formula	space group	case	method	computed band gap [eV]
monoclinic Pt₄La₄I₃Br	Cm	-	HSE06+D3(BJ)	1.44
Y2RuSi	P4/mmm	-	hybrid DFT (HSE06)	0.00
SnPtS2Se2	P-3m1	-2% biaxial strain in the (0001) plane	OFR2	0.47
triclinic ZnAgCuSiSTe₃	P1	(001) biaxial strain, ε = +0.8%	PBEsol0	1.67
Cd5STe4	R3m	-	LAK	0.88
scheelite-type zirconium orthogermanate	-	(100) biaxial strain, ε = +1.6%	LAK	4.69
CaLaAuNi	Amm2	-	DFT (r2SCAN)	0.00
tetragonal intermetallic RuCuAl₄	P4/mcc	-	rev-vdW-DF2	0.00